According to r2SCAN with spin–orbit coupling, the hafnium iron phosphide Hf6FeP2 (P-62m) has a magnetic anisotropy constant of 0.88 MJ/m³ and a magnetic anisotropy energy of 0.88 meV per magnetic atom.
At the r2SCAN with spin–orbit coupling level, the Y-Zr-Ni compound YZrNi10 (Pmmm) shows a magnetic anisotropy constant of 0.18 MJ/m³, a magnetic anisotropy energy of 0.017 meV per magnetic atom, a magnetic anisotropy field of 1.8 T, a magnetic hardness parameter of 1.87 and a bound on the energy product of 13 kJ/m³.
At the r2SCAN with spin–orbit coupling level, the Mn-Ni-Rh-Ga compound MnNiRh4Ga2 (P4/mmm) shows a magnetic anisotropy constant of -0.21 MJ/m³ and a magnetic anisotropy energy of -0.070 meV per magnetic atom.
At the r2SCAN with spin–orbit coupling level, the V-Mo-Cr compound V3Mo2Cr2 (C2/m) shows a magnetic anisotropy constant of 0.013 MJ/m³ and a magnetic anisotropy energy of 0.0026 meV per magnetic atom.
According to r2SCAN with spin–orbit coupling, Sc2CrRu3 (P63/mmc) has a magnetic anisotropy constant of 0.67 MJ/m³ and a magnetic anisotropy energy of 0.40 meV per magnetic atom.
According to r2SCAN with spin–orbit coupling, K3Mn2Cl7 (I4/mmm) has a magnetic anisotropy constant of 0.0035 MJ/m³ and a magnetic anisotropy energy of 0.0035 meV per magnetic atom.
At the r2SCAN with spin–orbit coupling level, HfZrCoCu (Amm2) shows a magnetic anisotropy constant of 0.31 MJ/m³ and a magnetic anisotropy energy of 0.13 meV per magnetic atom.
At the r2SCAN with spin–orbit coupling level, WCo3 (P-6m2) shows a magnetic anisotropy constant of -8.50 MJ/m³ and a magnetic anisotropy energy of -0.87 meV per magnetic atom.
According to r2SCAN with spin–orbit coupling, the Fe-Pd-Pt compound FePd2Pt (P4/mmm) has a magnetic anisotropy constant of 1.73 MJ/m³, a magnetic anisotropy energy of 0.62 meV per magnetic atom, a magnetic anisotropy field of 4.7 T, a magnetic hardness parameter of 1.59 and a bound on the energy product of 171 kJ/m³.
At the r2SCAN with spin–orbit coupling level, the yttrium cobalt arsenide YCoAs2 (P4/nmm) shows a magnetic anisotropy constant of -0.19 MJ/m³ and a magnetic anisotropy energy of -0.085 meV per magnetic atom.
According to r2SCAN with spin–orbit coupling, the V-Fe-Ni compound V2FeNi (P4/mmm) has a magnetic anisotropy constant of 0.18 MJ/m³, a magnetic anisotropy energy of 0.014 meV per magnetic atom, a magnetic anisotropy field of 1.1 T, a magnetic hardness parameter of 1.15 and a bound on the energy product of 34 kJ/m³.
According to r2SCAN with spin–orbit coupling, Cr3GeN (P-42_1m) has a magnetic anisotropy constant of 0.17 MJ/m³ and a magnetic anisotropy energy of 0.023 meV per magnetic atom.
According to r2SCAN with spin–orbit coupling, Ni5Pt (P-62m) has a magnetic anisotropy constant of -9.41 MJ/m³ and a magnetic anisotropy energy of -0.81 meV per magnetic atom.
According to r2SCAN with spin–orbit coupling, the Mn-Al compound MnAl (Pnma) has a magnetic anisotropy constant of 0.15 MJ/m³, a magnetic anisotropy energy of 0.026 meV per magnetic atom, a magnetic anisotropy field of 0.29 T, a magnetic hardness parameter of 0.34 and a bound on the energy product of 234 kJ/m³. As measured, MnAl (L1_0, P4/mmm) has a magnetic anisotropy constant of 1.7 MJ/m³ (298 K).
At the r2SCAN with spin–orbit coupling level, the nickel platinum antimonide Ni12PtSb3 (P4/mmm) shows a magnetic anisotropy constant of 0.058 MJ/m³ and a magnetic anisotropy energy of 0.014 meV per magnetic atom.
According to r2SCAN with spin–orbit coupling, the La-Fe-Al compound LaFeAl3 (Pm-3m) has a magnetic anisotropy constant of -0.045 MJ/m³ and a magnetic anisotropy energy of -0.027 meV per magnetic atom.